Simulation summary

1. cubic Cr2Cu3CaSb2O12 in Pn-3, 121Sb Mössbauer spectrum: r2SCAN meta-GGA δ(Sb) relative to InSb 8.16 mm/s, electric quadrupole interaction parameter eQV_zz for antimony 0.69 mm/s, principal component of the electric field gradient at the antimony site -1.58 ×10²¹ V/m², Sb quadrupolar asymmetry parameter η_Q 0.00
2. monoclinic SnGaBa2N in P21/m: r2SCAN+rVV10 NN Ga–N separation 1.87 Å, NN Ga–Sn separation 2.66 Å, NN Ba–N separation 2.67 Å
3. SrPt2In4 in Pnma: r2SCAN meta-GGA principal component of the electric field gradient at the strontium site 4.42 ×10²¹ V/m², Sr quadrupolar asymmetry parameter η_Q 0.60, size of the Sr NMR quadrupolar coupling C_Q 32.6 MHz, highest Sr NQR frequency 5.27 MHz
4. cubic Zn4RhLu in F-43m: r2SCAN meta-GGA energy above the convex hull 0.0 meV atom⁻¹, energy of cohesion 3.14 eV per atom, ρ 10.01 g/cc